Computed values

1. hexagonal FeGe (space group P6/mmm), elements: metals: r²SCAN (remark: another defect is cheaper) formation energy E_f of the most favorable swap defect between two different elements 2.88 eV
2. rhombohedral As2STe2 (space group R-3m, No. 166): r²SCAN+rVV10 formation energy E_f of the most favorable swap defect between two different elements 0.51 eV
3. FeB-type NiY (space group Pnma, No. 62), elements: metals: r²SCAN (remark: another defect is cheaper) formation energy E_f of the most favorable swap defect between two different elements 4.22 eV
4. Ca4MnSi3 (space group I4/mcm), elements: metals: r²SCAN formation energy E_f of the most favorable swap defect between two different elements 0.50 eV
5. cubic MgNi2 (space group Fd-3m, No. 227), elements: metals: r²SCAN formation energy E_f of the most favorable swap defect between two different elements 1.79 eV
6. ferroelectric Bi2O9PbTa2, elements: metals: r²SCAN formation energy E_f of the most favorable swap defect between two different elements 0.32 eV
7. cubic IrSiY (space group P213, No. 198), elements: metals: r²SCAN formation energy E_f of the most favorable swap defect between two different elements 2.77 eV
8. hexagonal AuGaZr (space group P-6m2, No. 187): r²SCAN formation energy E_f of the most favorable swap defect between two different elements 0.67 eV
9. CrB-type ScSi, elements: metals: r²SCAN formation energy E_f of the most favorable swap defect between two different elements 4.83 eV
10. cubic IrSiTa (space group F-43m, No. 216), elements: metals: r²SCAN formation energy E_f of the most favorable swap defect between two different elements 3.87 eV
11. hexagonal BMn3SnY (space group P6/mmm, No. 191), elements: metals: r²SCAN formation energy E_f of the most favorable swap defect between two different elements 1.78 eV
12. trigonal Cu2MnP2 (space group P-3m1, No. 164), elements: metals: r²SCAN formation energy E_f of the most favorable swap defect between two different elements 0.92 eV
13. hexagonal BFe3Mn3P2 (space group P-62m, No. 189), elements: metals: r²SCAN formation energy E_f of the most favorable swap defect between two different elements 0.53 eV
14. hexagonal AlCuY (space group P-62m, No. 189), elements: metals: r²SCAN formation energy E_f of the most favorable swap defect between two different elements 0.77 eV
15. cubic Ru2SnZr (space group Fm-3m, No. 225), elements: metals: r²SCAN formation energy E_f of the most favorable swap defect between two different elements 1.64 eV
16. alpha-ThSi2-type LaSi2, elements: metals: r²SCAN formation energy E_f of the most favorable swap defect between two different elements 5.46 eV